Computed values

Se_N substitutional at an N dangling-bond site with two Ga and one Al neighbour, near a Si₃N₄/polar-face Al₀.₂₅Ga₀.₇₅N interface, 1.1 Å into the Al0.25Ga0.75N from interface 2, the N face, (000-1), of Al0.25Ga0.75N against Si3N4
functional: HSE
remark: one site in one model
integrated spin density in charge state 0: 0.00 μ_B
closest-neighbor bond length of the Se atom, to Ga, charge state 0: 2.349 Å
IAO charge of the Se atom, charge state 0: -0.10 e

α-cristobalite SiO₂(101) with single silanols (one OH per surface Si) at 4.9 per nm², reaction O-Mn(iPr-amd)* + NH3 → O-Mn(NH2)* + HiPr-amd (co-reactant's ligand exchange; following O-H* + Mn(iPr-amd)2 → O-Mn(iPr-amd)* + HiPr-amd; the grafted Mn is bonded to one O and one OH of the surface; iPr-amd = N,N'-diisopropylacetamidinato), 1.63 nm² cell
functional: rev-vdW-DF2//r2SCAN+rVV10
remark: not checked against measurements
reactant adsorption energy (negative if bound): -0.83 eV
reaction energy for the lowest-energy site found, between separated reactants and separated products: 0.79 eV
reaction energy to the adsorbed product state, referenced to the separated reactants, before desorption: -0.02 eV

Mo(110)-(2×1)-O with O in threefold hollows at half-monolayer coverage, band of the antisymmetric N-H stretch of weakly hydrogen-bonded NH2 bonded to two Mo (one mode per cell) at the reacting site after the step NH3 → NH2* + H* (NH3 dissociates at a bond to H), 1.1 nm² cell
functional: r2SCAN+rVV10
remark: the product may have lower forms
bond length averaged over the stretching bonds: 1.019 Å
Cartesian IFC between the bonded atoms in the bond direction: 39.3 eV/Å²
length of the H···O hydrogen bond: 2.44 Å

amorphous InGaZnO₄ with a surface OH density of 6.9 nm⁻², band of the O-H stretch of OH bonded to Ga and In (one mode per cell) at the reacting site after the step O-SiH2(NEt2)* + H2O → O-SiH2(OH)* + HNEt2 (earlier: SiH2(NEt2)2 binds at O-H and loses NEt2 as HNEt2), 1.2 nm² cell
functional: GGA-PBEsol
remark: not checked against measurements; one small patch, and a learned potential made the glass; the product may have lower forms; rough, from few k-points
IR intensity per cell summed over both in-plane directions: 14 km/mol

carbon (Fd-3m), substitutional Be dopant next to a substitutional Si dopant, charge -1, spin 1/2, about C3v symmetry, nucleus: Si with 3 C at 1.75 Å and 1 Be at 1.86 Å, part of the defect and with the most spin
functional: DD-PBE0 on HSE06 geometries
remark: the isotropic part lacks core polarization
isotropic hyperfine constant a(²⁹Si): -574 MHz
²⁹Si dipolar hyperfine coupling T (A∥ = a_iso + 2T): -59.8 MHz

bare Pt(111) surface, surface Pt atom (bonded to 9 Pt, and to Cl of the adsorbate; level with the adsorbate-free surface's top heavy atom; one of 4 alike) beside the adsorbed product of the step WCl5 → WCl4* + Cl*, coverage 0.94 per nm²
functional: r2SCAN on r2SCAN+rVV10 geometries
remark: the program warned about the relaxation's electronic state; the product may have lower forms
initial-state Bader charge of Pt (no core hole): 0.06 e
net Bader charge of the core-ionized platinum atom, core-hole charge included: 0.10 e
range of initial-state Pt 4f7/2 core-level shifts among like atoms (max − min): 0.27 eV

reaction of HCl with GaCl₂(H₂O)–NHGa(OH)₂(H₂O) (model compound for GaN) that cleaves the Ga–N linkage in aqueous solution, 3 further explicit waters, etchant at 1 mol/L, its parts already together, a path on which the metal first binds the new group
functional: ωB97M-V/SMD//B3LYP-D4
remark: this method missed its lab check; the change with temperature is unreliable; the metal has fewer neighbors than in many solids, so may react far more easily than its film; the metal may hold too few waters; ωB97M-V's barriers on metals are below measured ones; forms with a further bridge, which can be much lower, were left out
Gibbs energy of activation at 80 °C taken as the largest increase from the reactants or any preceding minimum: 67.1 kJ/mol
decadic logarithm of the Eyring–Polanyi rate per bond in s⁻¹ at 80 °C with the pre-formed etchant complex at 1 mol dm⁻³: 2.9

bare Rh(111) surface, C atom (in C8H13Pt; bonded to 3 H and Pt; C-Pt 2.05 Å) of the adsorbed product of the step Pt(MeCp)Me3 → Pt(MeCp)Me2* + Me*, coverage 1.01 per nm²
functional: PBEsol ΔSCF on r2SCAN+rVV10 geometries
remark: its lab check passed, but had no case like this; the product may have lower forms; a charge-transfer final state, so the main line may lie higher
EB(C 1s) (EF = 0, calibrated to one experimental line): 283.42 eV